P63/mmc Ti2AlC(0001) on P63/mmc RhTe(10-10) | r2SCAN+rVV10 | work of separation: 3.59 J/m² | shortest distance across: 2.52 Å | contact potential: -0.00760 eV
P4/nmm TaMoN(001) on Fm-3m LaS(100), fit 2 | r2SCAN+rVV10 | work of separation: 1.17 J/m² | shortest distance across: 2.70 Å | contact potential: 0.816 eV
Fm3̄m titanium nitride (100)/I4̄3m lithium orthoniobate (100) interface | r2SCAN+rVV10 (remark: this method failed a lab check: work of separation) | work of separation: 2.24 J/m²
Fm-3m Pt(111) on P-62m Pd2Ge(11-21) | r2SCAN+rVV10 | work of separation: 3.53 J/m² | shortest distance across: 2.42 Å | contact potential: 0.869 eV